Relaxed structures from a DFT study of the aqueous oxidation of the Ge-Sn bond of GeH2(OH)-SnH3 (a cluster model of GeSn) by H2O2; 3 further explicit waters

They can include metastable forms and fragments. Learned potentials proposed many of the starting structures.

The reactants' complex (1 Ge, 14 H, 6 O and 1 Sn atoms, singlet), relaxed in B3LYP-D4 in a continuum of water:
22
pbc="F F F"
O -0.678 -0.028 -0.603
Ge -2.232 -0.925 -0.162
Sn -1.643 -2.522 1.827
O 1.881 0.967 1.103
O 0.52 1.306 1.442
O -0.092 2.076 -2.196
O 1.63 -1.472 -0.234
O 2.273 2.614 -0.95
H 0.093 -0.647 -0.636
H -2.696 -1.638 -1.451
H -3.19 0.232 0.175
H -2.936 -3.601 2.152
H -0.247 -3.436 1.427
H -1.313 -1.605 3.237
H 2.092 1.617 0.367
H -0.004 0.841 0.732
H 0 1.769 -3.111
H -0.374 1.277 -1.68
H 1.362 -2.163 0.393
H 1.851 -0.692 0.326
H 2.274 3.552 -0.703
H 1.43 2.478 -1.456

The products' complex (1 Ge, 14 H, 6 O and 1 Sn atoms, singlet), relaxed in B3LYP-D4 in a continuum of water:
22
pbc="F F F"
O 1.438 -1.042 -1.117
Ge 0.104 -0.463 -2.202
Sn -2.691 -0.295 -0.211
O 0.492 -1.923 1.301
O -1.055 0.444 -1.182
O 0.234 0.395 2.75
O 0.347 2.065 0.531
O 2.797 1.178 -0.253
H 2.015 -0.282 -0.846
H 0.686 0.528 -3.216
H -0.543 -1.741 -2.748
H -3.991 0.084 -1.249
H -2.681 0.577 1.25
H -2.401 -1.969 -0.046
H -0.391 -2.282 1.117
H 0.83 -1.632 0.416
H -0.654 0.402 3.139
H 0.292 -0.465 2.262
H -0.192 1.539 -0.112
H 0.281 1.543 1.366
H 3.137 1.729 -0.974
H 1.946 1.609 0.026

An intermediate (1 Ge, 14 H, 6 O and 1 Sn atoms, singlet), relaxed in B3LYP-D4 in a continuum of water:
22
pbc="F F F"
O 0.31 -2.5 -0.543
Ge 0.143 -0.692 -1.38
Sn 2.196 0.299 -0.07
O -1.368 1.415 -2.827
O -0.18 1.312 -1.989
O -0.278 -1.838 1.884
O -0.936 2.212 0.346
O -1.424 0.352 1.966
H 1.212 -2.848 -0.621
H -1.326 -0.666 -0.911
H 0.358 -1.149 -2.838
H 3.473 -0.86 -0.072
H 1.839 0.635 1.577
H 2.828 1.746 -0.755
H -2.09 1.14 -2.232
H 0.545 -1.778 2.393
H -0.621 1.92 -0.574
H -0.007 -2.15 0.946
H -0.234 2.782 0.696
H -2.375 0.169 1.878
H -0.892 -0.587 1.874
H -1.173 1.086 1.253

An intermediate (1 Ge, 14 H, 6 O and 1 Sn atoms, singlet), relaxed in B3LYP-D4 in a continuum of water:
22
pbc="F F F"
O 2.483 2 1.247
Ge 1.225 0.758 0.582
Sn 1.628 -1.34 2.096
O -0.342 -0.972 -0.339
O -1.048 -0.62 -1.578
O -2.623 1.192 -0.785
O 0.664 0.048 -3.35
O -2.317 -0.401 1.391
H 2.352 2.151 2.195
H 1.774 0.718 -0.852
H -0.091 1.544 0.727
H 2.642 -2.479 1.301
H 2.434 -0.854 3.538
H 0.19 -2.155 2.557
H -0.333 -0.337 -2.267
H -1.656 0.196 -1.344
H -2.696 0.773 0.112
H -2.18 2.042 -0.634
H 0.887 -0.708 -3.919
H 1.506 0.316 -2.944
H -2.939 -1.142 1.445
H -1.562 -0.728 0.82
